Simulation summary

With r2SCAN+rVV10, we obtain for R-3m NaTmS2(0001) on P63/mmc InGaO3(10-10) a work of separation of 0.54 J/m², a shortest distance across of 2.30 Å and an interface dipole of -1.67 eV.
With DFT (r2SCAN), we obtain for a NbSn2 contact on AlGaN2(0001) an interface energy of 1.43 J/m².